DFT results

Compound; Space group; Case; Theory; Lowest zone-center optical phonon frequency (negative if imaginary) [cm-1]
Cs2SnCl2I2; #139; biaxially strained by +1.6% in the (100) plane, cell otherwise fixed; DFT-PBEsol; 24.29
chlorine (Cl); #14; at a pressure of 3 GPa; DFT (LDA); 81.63